Calculations on the (100) surface of B$_{3}$NbW$_{5}$ [Ima2, orthorhombic] with r2SCAN+rVV10 yield a surface energy γ of 3.3 J/m2.

Calculations on the (111) surface of BF$_{7}$S [P23, cubic] with r2SCAN+rVV10 yield a surface energy γ of 0.1 J/m2.

Calculations on the (211) surface of Br$_{4}$CsGa [Pnma, orthorhombic] with r²SCAN (remark: perhaps lowered by a distortion) yield a surface energy γ of 0.1 J/m2.

With r2SCAN+rVV10, we obtain for the (11$\bar{2}$0) surface of BaCaHP [R3m, rhombohedral] a surface energy γ of 0.6 J/m2.

With PBEsol, we obtain for the (130) surface of CrB [Cmcm] (no spin) a surface energy γ of 3.6 J/m2.

Calculations on the (001) surface of ThSnNSeI [Pmmn] with r²SCAN yield a surface energy γ of 0.0 J/m2.

With r²SCAN, we obtain for the (210) surface of B$_{4}$Se$_{4}$Si [I$\bar{4}$, tetragonal] a surface energy γ of 0.8 J/m2.

Calculations on the (110) surface of Rb2SnTe4 [C2/m] with r2SCAN+rVV10 yield a surface energy γ of 0.2 J/m2.

Calculations on a (101) slab of SmNiH4 [Cmcm] (no spin) with r²SCAN yield a surface energy γ of 0.9 J/m2.

Calculations on the (11$\bar{2}$6) surface of HfO$_{3}$Zn [R$\bar{3}$c, rhombohedral] with r²SCAN yield a surface energy γ of 1.4 J/m2.

Calculations on the (10$\bar{1}$0) surface of GaSeSi$_{2}$ [P$\bar{3}$m1, trigonal] with r2SCAN+rVV10 yield a surface energy γ of 1.2 J/m2.

With r²SCAN, we obtain for the (100) surface of orthorhombic perovskite CaO$_{3}$Ti a surface energy γ of 1.1 J/m2.

With r²SCAN, we obtain for the (10$\bar{1}$3) surface of C$_{3}$NbZr$_{2}$ [P6$_{3}$/mmc, hexagonal] a surface energy γ of 2.5 J/m2.

Calculations on the (010) surface of HgGaAlSiAs4 [Pc] with r²SCAN yield a surface energy γ of 0.5 J/m2.

Calculations on the (102) surface of BaCuFSb [P4/nmm, tetragonal] with r2SCAN+rVV10 yield a surface energy γ of 0.6 J/m2.

Calculations on the (110) surface of Zn8CrSn3O2N10 [Pc] (no spin) with r²SCAN (remark: may be polar) yield a surface energy γ of 1.3 J/m2.

Calculations on the (10$\bar{1}$2) surface of CN$_{3}$Zr$_{4}$ [P$\bar{3}$m1, trigonal] with r²SCAN yield a surface energy γ of 2.1 J/m2.

With r²SCAN, we obtain for the (021) surface of InNTi$_{3}$ [Cmcm, orthorhombic] a surface energy γ of 2.0 J/m2.

Calculations on the (11$\bar{2}$4) surface of BeScSi [P6$_{3}$/mmc, hexagonal] with r²SCAN yield a surface energy γ of 1.8 J/m2.

Calculations on the (10-17) surface of NaScS2 [R-3m] with r2SCAN+rVV10 yield a surface energy γ of 0.7 J/m2.

With r²SCAN, we obtain for the (101) surface of BrFSn [P2$_{1}$/c, monoclinic] a surface energy γ of 0.1 J/m2.

Calculations on the (0001) surface of HfTi$_{3}$ [P6$_{3}$/mmc, hexagonal] with r²SCAN yield a surface energy γ of 2.1 J/m2.

With r²SCAN, we obtain for the (001) surface of As$_{2}$Ir$_{2}$Sr [I4/mmm, tetragonal] a surface energy γ of 0.6 J/m2.

Calculations on the (01-14) surface of Bi2Ti2O7 [P32] with r²SCAN yield a surface energy γ of 0.7 J/m2.

With r²SCAN, we obtain for the (01$\bar{1}$2) surface of F$_{6}$Ge$_{2}$Zn [P$\bar{3}$, trigonal] a surface energy γ of 0.1 J/m2.

With r2SCAN+rVV10, we obtain for the (0001) surface of TcPt2 [P-3m1] a surface energy γ of 1.9 J/m2.

Calculations on the (001) surface of Nb$_{3}$W [P4/mmm, tetragonal] with r²SCAN yield a surface energy γ of 2.5 J/m2.

With r²SCAN, we obtain for the (011) surface of Cs$_{6}$O$_{7}$Ti$_{2}$ [P2$_{1}$/c, monoclinic] a surface energy γ of 0.3 J/m2.

With r²SCAN, we obtain for the (010) surface of Ag$_{2}$NiO$_{3}$ [Cm, monoclinic] (without spin polarization) a surface energy γ of 1.0 J/m2.

With r²SCAN, we obtain for the (31$\bar{2}$) surface of AsLiLu$_{2}$Mg$_{2}$S$_{4}$ [C2/m, monoclinic] a surface energy γ of 0.5 J/m2.

Calculations on the (10$\bar{2}$) surface of O$_{6}$Sr$_{3}$W [P2$_{1}$/c, monoclinic] with r²SCAN yield a surface energy γ of 1.0 J/m2.

With r²SCAN, we obtain for the (001) surface of KScSi [P4/nmm] a surface energy γ of 0.2 J/m2.